Simulation summary

## amorphous SiO2 with 4.1 OH per nm², MoO2Cl2 adsorbed on a full inhibitor layer of pyridine (bound by pyridine → pyridine*; 2.1 per nm²), 1.45 nm² cell
transition-state theory on HSE06-D3(BJ)//r2SCAN+rVV10 results
remark: not checked against measurements; one patch of a glass that a learned potential made; the slab has a lower form; with estimated vibrations
activation energy for molecular desorption from the Arrhenius equation at 400 °C: 1.03 eV
log10 k_des (k_des in s⁻¹) for desorption of the intact molecule at 250 °C: 7.3
log10 k_des (k_des in s⁻¹) for desorption of the intact molecule at 400 °C: 9.6
log10 k_des (k_des in s⁻¹) for desorption of the intact molecule at 550 °C: 11.0